Computed values

1. SnSbSe3 [R3m]: r2SCAN+rVV10 E_form -0.32 eV/atom